Simulation summary

At the PBE level, PtNiGeSi (space group P21) shows an atomic volume of 14.4 Å^3/atom.